{"compound": "O vacancy with added N near the amorphous SiO2/amorphous InGaZnO4 interface", "system": "at a depth of 5.6 Å in amorphous SiO2 from interface 1", "method": "DFT-HSE06", "remark": "one site in one model; this method missed its lab check", "isotropic N-14 hyperfine coupling constant of the atom with the largest spin density, charge state +3 [MHz]": 46.7}
{"compound": "N substituting for O, with H added, near the a-HfO2/a-In3GaZn2O8 interface", "system": "at a depth of 0.5 Å in amorphous In3GaZn2O8 from interface 1", "method": "DFT-HSE06", "remark": "one site in one model; the passivant doesn't stay bonded at the defect; this method missed its lab check", "isotropic N-14 hyperfine coupling constant of the atom with the largest spin density, charge state +4 [MHz]": 28.2}
{"compound": "Ga vacancy-H complex in the near-interface region of Al2SiO5 on (0001) GaN", "system": "Ga-face GaN(0001)/Al2SiO5, interface no. 1, 3.5 Å on the GaN side", "method": "DFT-HSE06", "remark": "one site in one model; a broken-symmetry spin state; this method missed its lab check", "isotropic N-14 hyperfine coupling constant of the atom with the largest spin density, charge state +1 [MHz]": 31.3}